1. amorphous oxide with a metal composition of In:Ga:Zn = 2:1:3, metal atom (of those within 4 Å) whose 1s level changes most at an O vacancy (charge +2): r2SCAN meta-GGA (remark: such values missed their lab check, which had only other elements; a learned potential made the glass) mean abs(C_Q) of ¹¹⁵In over 4 sites where the atom is In 387 MHz, minimum magnitude of the ¹¹⁵In quadrupolar coupling constant C_Q over 4 In sites 340 MHz, magnitude of the ¹¹⁵In NQCC C_Q, highest of 4 In-occupied sites 433 MHz, 1σ dispersion in the magnitude of C_Q (e²qQ/h) for ¹¹⁵In over 4 indium sites 38 MHz
2. aqueous [Zn(H2NSO3)(H2O)5]⁺, octahedral, singlet, ligand bound by 1 amide N; ligand, in any protonation state: sulfamate: B3LYP-D4/C-PCM with no outer waters bond length from Zn to the ligand's amide N 2.209 Å, shortest Zn–O(aqua) bond length 2.124 Å, longest Zn–O(H2O) bond 2.143 Å